Q: What does r2SCAN+rVV10 give for the Mn-Fe-Ni compound MnFe2Ni3 in P4/mmm?
A: The theoretical band gap E_g is 0.0 eV.